compound	space group	case	lab value	method	calculated band gap [eV]
SnAg₂BaO₄	I222	-	-	HSE06 hybrid DFT	0.93
rutile hafnium oxide	-	-	HfO2 (phase not stated): band gap = 5.8 eV (approximate)	TM	3.98
RbKTe	F4̄3m	-	-	HSE06 hybrid DFT	2.78
Ru₅Ta	Cmmm	-	-	DFT (PBEsol)	0.00
Y₂S₃ (yttrium sulfide)	R3̄c	-	Y2S3 (monoclinic, P21/m): band gap = 2.58 eV	DD-r2SCANH	3.99
NaAlS2	I-4m2	-	-	rSCAN	3.07
AlInS₂	Pnma	on the lattice of InAlSe2	-	DFT-LDA	1.05
SnPb₄Se₂Te₃	R3m	-1.5% biaxial strain in the (0001) plane	-	r2SCAN meta-GGA	0.34
HgBeS₂	P4̄m2	-0.75% uniaxial strain along [001]	-	r2SCAN meta-GGA	1.51
ZrGeO₄ (zirconium germanate)	Cmmm	-0.75% uniaxial strain along [100]	-	DFT-LDA	1.29
Pb₄SnSi₃	Amm2	-	-	HSE06 hybrid DFT	0.00
GaInP₂	P3m1	-	GaInP2 (phase not stated): band gap = 1.83 eV (p-type layer in tandem cell)	HSE06 hybrid DFT	1.42
Sr₂CP₂BrI	Cm	-	-	GW (G₀W₀@r2SCAN)	2.87
Al₂Ag₂TeS₃	C2	-	-	HSE12s	2.68
Zn₃Hg₂S₅	R3m	+1% uniaxial strain along [11-20]	-	PBE0	2.22
Sc2InYN4	Cm	-	-	evGW0@PBEsol	2.05
Nb₂Pb₃O₈	R3̄m	-	Nb2Pb3O8 (phase not stated): band gap = 2.72 eV	DD-RSH-CAM	4.87
KInCl4	I41/a	-	-	HSE06 hybrid DFT	5.00
PtK₂S₂	Cmc2₁	-	-	PBE0-1/3+SOC	3.80
MgCoGa	I4mm	-	-	HISS	0.00
Ga₄As₃Bi	P4̄3m	-	-	HSE06 hybrid DFT	0.23
AuPdSrGe₂	F222	-	-	HSE06 hybrid DFT	0.00
VF₅ (vanadium pentafluoride)	P4/n	at 1.5 GPa	-	GW (G₀W₀@PBEsol)	7.31
PdNaCsO₂	C2/m	-	-	HSE06 hybrid DFT	2.24